First-principles data

HgNi₃SbO₈ [R3̄m, rhombohedral] by r²SCAN+U (remark: the magnetic order is undecided) -> net spin moment 0.08 μB/atom
Mo2Mn4Zn3Ga2Al2B2 [Cmmm] by r²SCAN (remark: the magnetic order is undecided) -> net spin moment 0.00 μB/atom
BaNiAlSi₂ [R3̄m, rhombohedral] by r²SCAN -> net spin moment 0.00 μB/atom
LaCu₃O₆ [R3m, rhombohedral] by r²SCAN -> net spin moment 0.00 μB/atom
AgSc₂O₂(PO₄) [P4₂/mcm, tetragonal] by r²SCAN+rVV10 -> net spin moment 0.00 μB/atom
Sn₃SiO₅ [P2₁, monoclinic] by r²SCAN+rVV10 -> net spin moment 0.00 μB/atom
SnSiO₄ [P4̄2₁m, tetragonal] by r²SCAN+rVV10 -> net spin moment 0.00 μB/atom
BiAlSe₂F₄ [P1̄, triclinic] by r²SCAN+rVV10 -> net spin moment 0.00 μB/atom
Ag₄ZnS₃ [Pca2₁, orthorhombic] by r²SCAN -> net spin moment 0.00 μB/atom
Sr₃YFeN₄ [P6̄c2, hexagonal] by r²SCAN -> net spin moment 0.33 μB/atom
ZrTi₂Nb₂N₅ [P6̄m2, hexagonal] by r²SCAN (remark: the magnetic order is undecided) -> net spin moment 0.07 μB/atom
InAlSn₃N₄ [P3m1, trigonal] by r²SCAN+rVV10 -> net spin moment 0.00 μB/atom
Ba₂SrFeN₃ [Pm, monoclinic] by r²SCAN -> net spin moment 0.00 μB/atom
Pd₅As₃ [Pbam, orthorhombic] by r²SCAN+rVV10 -> net spin moment 0.00 μB/atom
Ag₂BiGeO₅ [P1̄, triclinic] by r²SCAN+rVV10 -> net spin moment 0.11 μB/atom
Sc₂Ag [I4/mmm, tetragonal] by r²SCAN (remark: the magnetic order is undecided) -> net spin moment 0.56 μB/atom